[a mean-field microkinetic model on r²SCAN+rVV10//rev-vdW-DF2 (worse than guessing on published processes)] thermal ALD, film: CoSi2, starting surface: CoSi2(111), Si-terminated, pulse sequence: Co(CO)3(NO), SiH2I2, doses: 10 Pa for 2 s then 100 Pa for 10 s, with 5 s purges (remark: this model missed its lab check; the model has no sink for the precursor's carbon, so any that stays limits growth; saturation is unsure, as dense layers rebuild the surface; no growth of CoSi2, with solid Si3N4 favoured; that may be false, as this functional puts deposition too far uphill): net areal density of Co atoms added per cycle at 100 °C = 0.00 atoms/nm², net areal density of Si atoms added per cycle at 100 °C = 0.00 atoms/nm², net areal density of Co atoms added per cycle at 200 °C = 0.00 atoms/nm², net areal density of Si atoms added per cycle at 200 °C = 0.00 atoms/nm²
[a mean-field microkinetic model on rev-vdW-DF2 (worse than guessing on published processes)] CoSi film grown by thermal ALD from successive Co2(CO)8, Si2Cl6 and H2 exposures, in that order, on Co/Si-terminated CoSi(100), doses: 10 Pa for 2 s then 100 Pa for 10 s then 100 Pa for 10 s, with 5 s purges (remark: this model missed its lab check; growth from the precursor alone may be false; the model has no sink for the precursor's carbon, so any that stays limits growth; unlimited, CVD-like growth from an endless supply of gas, off the film's composition, with solid C favoured): net areal density of Co atoms added per cycle at 200 °C = 7.5 atoms/nm², net areal density of Si atoms added per cycle at 200 °C = 1.0 atoms/nm², net areal density of Co atoms added per cycle at 300 °C = 4300 atoms/nm², net areal density of Si atoms added per cycle at 300 °C = 2.5 atoms/nm², net areal density of Co atoms added per cycle at 400 °C = 160000 atoms/nm², net areal density of Si atoms added per cycle at 400 °C = 2.4 atoms/nm²